First-principles data

Task: estimate the r2SCAN+rVV10 result for a (0001)-cut slab of B4 (wurtzite, P63mc) GaN with 7 cationic layers and vacuum on both sides (2×2 in-plane supercell, A = 35 Å², 3 OH⁻ added to the positive termination and an equal number of H⁺ to the negative one) (remark: not checked against measurements).
Answer: effective coordination number in cation layer 1 (counted from the polarization's positive face) 4.5, effective coordination number in cation layer 2 (counted from the polarization's positive face) 4.0, effective coordination number in cation layer 3 (counted from the polarization's positive face) 4.0, effective coordination number in cation layer 4 (counted from the polarization's positive face) 4.0, effective coordination number in cation layer 5 (counted from the polarization's positive face) 4.0 and effective coordination number in cation layer 6 (counted from the polarization's positive face) 4.0

Task: estimate the r2SCAN+rVV10 result for a freestanding polar orthorhombic (Pmn2_1) HfO2 (101) slab with 6 cation layers ((hkl) on the 3.4 × 5.1 × 3.8 Å cell, H2O coverage of 1 per 26 Å² in-plane cell on each side, faces designated by the polarization before relaxation) (remark: not checked against measurements; the film left that phase as it relaxed, and what it became depends on the search).
Answer: effective coordination number in cation layer 1 (counted from the polarization's positive face) 5.8, effective coordination number in cation layer 2 (counted from the polarization's positive face) 6.6, effective coordination number in cation layer 3 (counted from the polarization's positive face) 6.7, effective coordination number in cation layer 4 (counted from the polarization's positive face) 6.7, effective coordination number in cation layer 5 (counted from the polarization's positive face) 6.6 and effective coordination number in cation layer 6 (counted from the polarization's positive face) 6.2